DFT results

DFT-r2SCAN run on orthorhombic In4CuRhSc2 (space group No. 38) finished: In 5s orbital occupancy per atom = 1.1, mean energy of the filled indium 5s states measured from the Fermi level = -6.16 eV, In 5p orbital occupancy per atom = 2.4, mean energy of the filled indium 5p states measured from the Fermi level = -3.08 eV
DFT-r2SCAN run on orthorhombic PtY4Se3 (space group No. 65) finished: intraband plasma frequency = 2.65 eV, Fermi-surface rms average of vF = 3.63 ×10⁵ m/s, λ × ρ0 = 27.4 ×10⁻¹⁶ Ω m², minimum plasma frequency = 2.41 eV, max. plasma freq. = 3.05 eV, ρλ product along the best axis = 21.2 ×10⁻¹⁶ Ω m²
DFT-r2SCAN run on tetragonal CuNi12Sb3 (space group No. 123) finished: total spin moment (SOC included) = 1.47 μB per formula unit
DFT-HSE06 run on trigonal ordered Rb0.5K0.5ZnP (space group No. 164) finished: computed energy gap = 1.61 eV
r2SCAN+rVV10 run on triclinic C13H15N3O2S (space group No. 2) finished: N 2p orbital occupancy per atom = 3.6, nitrogen 2p band centre (filled states only, valence band top at zero) = -3.02 eV, S 3p orbital occupancy per atom = 1.6, sulfur 3p band centre (filled states only, valence band top at zero) = -6.90 eV
r2SCAN+rVV10 run on C14H9F3N3 (space group P-1) finished: F 2p orbital occupancy per atom = 5.0, fluorine 2p band centre (filled states only, valence band top at zero) = -7.27 eV
DFT-r2SCAN run on hexagonal Al2AuHf6 (space group No. 189) (remark: metallic, and in good metals electrons carry most of the heat) finished: bulk modulus divided by modulus of rigidity = 1.82, longitudinal wave velocity = 4.30 km/s, transverse sound velocity = 2.43 km/s, average elastic wave velocity vm = 2.70 km/s, θ_Debye = 294 K, κL,min = 0.68 W/(m K)
DFT-r2SCAN run on ScMn2BC (space group Cmcm) finished: bulk modulus = 170 GPa